| compound | case | functional | remark | calculated band center of the lowest spin-majority impurity band in the band gap, measured from the valence band maximum [eV] | calculated E$_{min}$(IB, majority spin) − E$_{VBM}$ for the lowest in-gap impurity band [eV] | calculated maximum energy of the lowest majority-spin defect band in the gap above the valence band edge [eV] | occupancy of the lowest majority-spin impurity band in the band gap [%] | cadmium share of the lowest majority-spin impurity-derived band in the band gap [%] | weight on atoms neighboring Cd of the lowest majority-spin impurity band in the band gap [%] |
|---|---|---|---|---|---|---|---|---|---|
| F-43m 3C-SiC with Cd impurities filling 3.12% of the C sites (N_Cd = 1.5×10²¹ cm⁻³) | neutral dopants in a periodic supercell, undoped r2SCAN lattice parameters, without SOC | TASK on r2SCAN geometries | not checked against measurements; its carriers are neither clearly free nor bound | 1.71 | 1.56 | 2.05 | 100 | 29 | 27 |